Q: What does HSE06 hybrid DFT give for Ir5Pd (P4/mmm, #123) (in the unit cell of Pt5Pd)?
A: The elastic constant C33 is 388.0 GPa, the elastic constant C44 is 175.7 GPa, the ν (Hill average) is 0.240, the aggregate compressional wave velocity VP is 4.714 km s⁻¹, the polycrystalline transverse sound velocity is 2.757 km s⁻¹ and the elastic Debye temperature θD is 368.5 K.

Task: estimate the DFT (PBEsol) result for Sr2TeSeV4O16 (C2/m, #12) (pressurized to 1.5 GPa).
Answer: volume 14.6 A^3/atom

Q: What does Stillinger-Weber (force field) give for Hg6S4SeTe (P3m1, #156) (-1% uniaxial deformation along [11-20])?
A: The volume is 26.7 A^3/atom.

Q: What does DFT-LDA give for Mo3Co3Al2 (R32, #155)?
A: The density of states within about 0.2 eV of the Fermi energy is 0.888 states/eV per atom.